DFT-PBE predicts that Nb1 O6 Ti1 V1 [Cm] has a lattice constant a of 14.52 angstrom, a unit-cell edge length b of 3.021 angstrom, a c lattice constant of 4.813 angstrom, a mass per unit volume of 4.529 g/cm^3, a nearest-neighbor distance averaged over all atoms of 1.950 angstrom and a conventional unit cell angle β of 91.70 °.
DFT-PBEsol gives ordered CdS0.8Te0.2 [R3m] (+0.75% uniaxial deformation along [0001]) a lattice constant a of 4.201 angstrom, a c lattice constant of 52.19 angstrom, a mass per unit volume of 5.109 g/cm^3, a nearest-neighbor distance averaged over all atoms of 2.553 angstrom, a smallest first-neighbour distance of tellurium of 2.739 angstrom and a distance from Te to its farthest first-shell neighbor of 2.811 angstrom.
DFT-PBEsol gives Nb1 O5 V1 [Cm] ((001) in-plane biaxial strain of +1.5%) a lattice constant a of 12.46 angstrom, a unit-cell edge length b of 3.755 angstrom, a c lattice constant of 3.945 angstrom, a mass per unit volume of 4.027 g/cm^3, a nearest-neighbor distance averaged over all atoms of 1.775 angstrom and a distance from O to its farthest first-shell neighbor of 2.149 angstrom.
PBE+U predicts that Gd2SnSi2 [P4/mbm] has a lattice constant a of 7.335 angstrom and a c lattice constant of 4.242 angstrom.